Calculated properties

According to r2SCAN+rVV10//rev-vdW-DF2, SiF4 adsorbed on Si-terminated tetragonal MoSi2(112) (remark: the same calculation in rev-vdW-DF2 missed its lab check on binding energies) has a Gibbs adsorption energy within the harmonic approximation at 200 °C and 10 Pa of 0.81 eV, a Gibbs adsorption energy within the harmonic approximation at 300 °C and 10 Pa of 1.02 eV and a Gibbs adsorption energy within the harmonic approximation at 400 °C and 10 Pa of 1.22 eV.
At the r2SCAN meta-GGA level, orthorhombic Pca2_1 HfO2 with Al and Si on 12.5% and 6.25% of the cation sites and compensating V_O on 3.12% of the O sites (zero external stress, random alloy modelled by one Hf26Al4Si2O62 SQS) (remark: not checked against measurements) shows an a-axis lattice parameter of 5.252 Å, a b of 4.988 Å and a c lattice parameter of 5.020 Å.
At the rev-vdW-DF2 level, ZrCl3 (P63/mcm) (remark: not checked against measurements; has imaginary modes; open d shells are described poorly without a U) shows a harmonic-phonon reaction free energy for formation from solid Zr and Cl2 gas (200 °C, 1 bar) of -1.632 eV per atom, a harmonic-phonon reaction free energy for formation from solid Zr and Cl2 gas (300 °C, 1 bar) of -1.575 eV per atom and a harmonic-phonon reaction free energy for formation from solid Zr and Cl2 gas (400 °C, 1 bar) of -1.519 eV per atom.
According to PBEsol + Boltzmann transport, Al2NiSc (Cmcm) (remark: the same calculation in r2SCAN missed its lab check) has a λ_a at 295 K, electron mean free path from (ρλ)_a/ρ_ph,a of 9.31 nm, an EMFP at 295 K, ∥ b (ρλ product / phonon-limited resistivity) of 7.19 nm, a λ_c at 295 K, electron mean free path from (ρλ)_c/ρ_ph,c of 9.04 nm, a current-weighted electron mean free path along the a axis at 295 K of 10.3 nm, a λ_e along b (current-weighted, T = 295 K) of 8.08 nm and a current-weighted average electronic mean free path in the c direction at 295 K of 9.67 nm.
According to r2SCAN+rVV10, pseudomorphic Mg on bare MgO(100) (2 monolayers) has an electron work function of 3.50 eV, a shortest interfacial bond length to substrate O of 2.30 Å and an absolute Hirshfeld spin moment per atom of the top layer of 0.00 μ_B.
According to r2SCAN+rVV10, HCOOH on the Si(100)-(2×1):Cl surface, one Cl on every dimer atom (undissociated, 0.85 molecules/nm²) (remark: at best metastable, as a reacted form is lower in r2SCAN+rVV10) has a sum of the net atomic Bader charges over the adsorbate of 0.00 e and a ΔE_vac on adsorption of 0.02 eV.
At the ωB97M-V//ωB97X-D3(BJ) level, the gas-phase ion-pair formation e⁻ + VCl3(NHMe) → VCl2(NHMe)⁺ + Cl⁻ + e⁻ (remark: not checked against measurements; the double hybrid and the other functionals disagree) shows a 0 K thermochemical threshold energy of 8.01 eV.
At the r2SCAN meta-GGA level, aluminum solute at the Σ5 (310)[001] coincidence-site-lattice symmetric tilt boundary in bcc molybdenum (area per solute atom of 0.78 nm²) (remark: not checked against measurements) shows a surface segregation energy from a substitutional site in bulk Mo, solute at its most stable site on either fracture surface (negative if bound) of -1.23 eV.
At the r2SCAN+rVV10 level, SiMe3Cl adsorbed on bare θ-TaN(0001), ending in Ta (undissociated, 1.12 molecules/nm²) (remark: the surface is metastable, as it has a lower form; at best metastable, as a reacted form is lower in r2SCAN+rVV10) shows an adsorption-induced deformation energy of the surface of 0.12 eV, an adsorbate deformation energy of 0.34 eV, an adsorbate-surface interaction energy relative to the deformed fragments of -1.46 eV and a ΔE_c,nl on adsorption (nonlocal dispersion term) of -0.51 eV.
According to DFT (PBEsol), HfO2:Lu (Pca2₁, 6.25% cation-site substitution, 1.56% of O sites vacant for charge balance) (zero external stress, random alloy modelled by one Hf30Lu2O63 SQS) (remark: not checked against measurements) has a Hill average of the bulk modulus, K_H of 215 GPa and an arithmetic mean of the Voigt and Reuss shear moduli of 105 GPa.
According to harmonic transition-state theory on optB88-vdW//rev-vdW-DF2, the surface reaction CH2CHCH2O_ads → CH2CHCHO_ads + H_ads on single-crystal Ru(0001) (remark: the same calculation in rev-vdW-DF2 missed its lab check on barriers) has a log10 of the forward rate constant in s⁻¹ at 200 °C of 9.3, a log10 of the forward rate constant in s⁻¹ at 300 °C of 10.0, a log10 of the forward rate constant in s⁻¹ at 400 °C of 10.5 and a log10 of the backward rate constant in site⁻¹ s⁻¹ at 300 °C and unit coverages of 5.2.
At the ωB97M-V//r2SCAN+rVV10 level, the reaction Hf(py)2* + 4 F* → HfF4(py)2(g) (py = pyridine) at the added Hf atom (originally bonded to 6 F) on HfF4(100) plus one HfF4 unit (periodic surface cell, 1.52 nm² in area) (remark: not checked against measurements) shows a desorption energy of the etching product of 3.33 eV.
According to ωB97X-D3(BJ), gaseous Cl2⁺ (doublet, cation of: chlorine) has a Hirshfeld charge per Cl atom of 0.50 e and a Hirshfeld spin population per Cl atom of 0.50.
At the r2SCAN meta-GGA level, interstitial B at the coherent twin boundary on (112) in Nb (Im-3m) (after sliding sideways from the ideal structure) shows a net atomic charge of B from Bader analysis, lowest-energy site in the fault of -1.54 e, a shortest interatomic distance from B at its lowest-energy position in the fault of 2.117 Å, a Bader charge of B far from the fault of -1.57 e, a nearest-neighbor distance of B far from the fault of 2.104 Å and a defect relaxation volume away from the fault, in the bulk-like region of 10.8 Å³.
At the HSE06 (partly with r2SCAN force constants) + T-matrix and Boltzmann transport level, Pb on Si's site in zinc-blende GeSi (F-43m) (ordered model, neutral, 1e20 defects/cm³) (remark: the same calculation in r2SCAN missed its lab check; the real, disordered material conducts heat much less well) shows a phonon heat conductivity at a temperature of 200 K of 54.1 W/(m·K), a phonon heat conductivity at a temperature of 400 K of 34.9 W/(m·K) and a phonon heat conductivity at a temperature of 600 K of 27.1 W/(m·K).
According to r2SCAN-D4/SMD//B3LYP-D4, the aqueous cleavage of the Si-O bond of SiF3-OPO(OH)2 (a cluster model of phosphosilicate glass) by HF with H3O⁺ (explicit solvation by 3 extra waters, 1 molar etchant in preassociated form, associative channel) (remark: this method missed its lab check) has a G_rel of the reactant complex (RC) at 25 °C, with the infinitely separated reactants set to zero of -0.9 kJ/mol, a Gibbs free energy difference ΔG at 25 °C of transition state 1 (Si-F formation accompanied by H transfer) with respect to the sum of the isolated reactants of 11.7 kJ/mol, a Gibbs free energy of the first intermediate (adduct) relative to the separated reactants at 25 °C of -29.2 kJ/mol, a ΔG‡(TS2) with respect to the separated reactants for Si–O bond formation at 25 °C of -18.0 kJ/mol, a Gibbs free energy change from the separated reactants to the second intermediate, an adduct, at 25 °C of -33.9 kJ/mol and a G_rel of the 3rd TS (Si-O bond-breaking step, T = 25 °C, zero at isolated reactants) of -10.3 kJ/mol.